Calculated properties

cubic In₂O₃, complex of an In monovacancy and a Mg substitutional on In, charge -1, spin 1/2, on the In site with 6 O at a mean 2.18 Å and the In site with 6 O at a mean 2.19 Å, about C1 symmetry, nucleus: Mg with 5 O at 2.05 to 2.15 Å, part of the defect, 2.52 Å from the atom with the most spin | DD-PBE0 on HSE06 geometries (remark: the isotropic part lacks core polarization) | ²⁵Mg Fermi contact term a_iso: 0.45 MHz | b(²⁵Mg) = (A∥ − a)/2: -0.20 MHz